MACE-MPA-0 (machine-learned potential) gives a neutral tellurium vacancy in PtSeTe in P3m1 (27-atom supercell, referenced to the pure elements) (remark: doubtful: it relaxed to a cell whose proportions differ from the given one's by over 8%) a defect formation energy of 1.64 eV.
DFT (PBE) predicts that a thin (010)-oriented layer of WRe (roughly 9 Å in thickness, a {110} face of the cubic parent, outermost rhenium substituted with molybdenum) has a calculated bandgap of 0.00 eV.
r2SCAN+D3(BJ) predicts that WHfSe2Te2 in P-6m2 has a D(E) averaged from about 0.4 eV below to about 0.4 eV above E_F of 0.357 states/eV per atom.
DFT (PBE) predicts that the (11-20) surface plane of Li2CdZnP2 in R3m (film thickness 4.2 Å) has a VBM depth below vacuum of 4.21 eV.
DFT (PBE) predicts that gallium-site cadmium (site 1 of 2) in Ga2ScN3 in P63mc (x_Cd = 6.25%) has a calculated maximum bandgap in the neighbourhood of the Fermi energy of 1.685 eV and a calculated HOMO-LUMO energy gap ΔE_HL of 0.000 eV.
DFT (r2SCAN) predicts that a neutral zirconium vacancy (site 2 of 2) in HfZr2TiN4 in Pmm2 (32-atom supercell, referenced to the pure elements) has a defect formation energy of 2.86 eV.
SCAN predicts that a neutral silicon vacancy (site 4 of 8) in GeSi8C3 in Cm (36-atom simulation cell) has a D(E) averaged from about 0.4 eV below to about 0.4 eV above E_F of 0.138 states/eV per atom.
SevenNet-l3i5 (machine-learned potential) predicts that Sn3PbS4 in Pm-3m has a maximum zone-centre vibrational frequency of the computational cell of 123.7 1/cm.
DFT (r2SCAN) predicts that the (0001) surface plane of Mn3Pt in P63/mmc (film thickness 5.9 Å) (remark: doubtful) has a total density of states (TDOS) at E_F of 1.583 states/eV per atom.
DFT (PBEsol) gives a neutral indium antisite on the gallium site (next to 4 P) in In2Ga4P3Sb3 in Pmm2 (24-atom simulation cell) a D(E) averaged from about 0.4 eV below to about 0.4 eV above E_F of 0.048 states/eV per atom.
DFT (PBEsol) gives NbSi3C4 in R3m (remark: doubtful: the average over energy may be far from the value at the Fermi level itself, and can even change the other way) a D(E) averaged from about 0.4 eV below to about 0.4 eV above E_F of 0.290 states/eV per atom.
DFT (r2SCAN) predicts that lead-site indium in rock-salt lead telluride in Fm-3m (substitution level 1/16) (remark: doubtful: it includes the strain energy of another functional's geometry) has a substitutional energy of 0.57 eV.
rev-vdW-DF2 gives an isolated sheet of SnCuS2 in P4mm (3-layer-thick film) (remark: doubtful) a cleavage energy E_cl of 0.61 J m⁻².
DFT (r2SCAN) gives InAlN2 in P3m1 a mean atomic volume of 12.9 Å³/atom.
PBE+D3(BJ) gives an isolated sheet of YBi2SbS6 in Cm (2-layer-thick film) (remark: doubtful) a VBM depth below vacuum of 5.65 eV.
DFT (PBEsol) predicts that ordered Pt2Ge0.25Si0.75 in C2/m has a D(E) averaged from about 0.4 eV below to about 0.4 eV above E_F of 0.260 states/eV per atom.
PBE+rVV10L predicts that a thin (110)-oriented layer of zirconium carbide (~8 Å thick) has an E_vac − E_F of 3.61 eV.
optB88-vdW predicts that an isolated sheet of 3R-tungsten disulfide in R3m (2-layer-thick film) (remark: doubtful) has a CBM depth below vacuum of 4.29 eV.
DFT (PBEsol) predicts that the (100) surface plane of cobalt monoboride in Pnma (film thickness 10.2 Å) has an E_vac − E_F of 4.43 eV.
MACE-MPA-0+D3(BJ) (machine-learned potential) predicts that Li2ReCl6 in R-3 has an elastic stiffness coefficient c44 of 2.32 GPa.
hybrid DFT (HSE06) gives ordered Hf0.25Ti0.75O2 in Cm a calculated maximum bandgap in the neighbourhood of the Fermi energy of 3.815 eV and a calculated HOMO-LUMO energy gap ΔE_HL of 3.815 eV.
DFT (r2SCAN) predicts that an isolated sheet of gallium telluride has a VBM depth below vacuum of 5.49 eV.
RPBE+D3 predicts that Mg3ZnCd2Te6 in P31m has a hole eff. mass (directional harmonic avg.) of 0.317 mₑ.
DFT (PBEsol) predicts that silicon-site germanium in Heusler-type trimanganese silicide (x_Ge = 12.5%) (remark: doubtful) has a D(E) averaged from about 0.4 eV below to about 0.4 eV above E_F of 0.844 states/eV per atom, a spin polarisation in the vicinity of the Fermi level of 71.24 %, a total spin magnetic moment of the cell of 8.503 Bohr magnetons and a maximum local spin moment of 2.309 Bohr magnetons.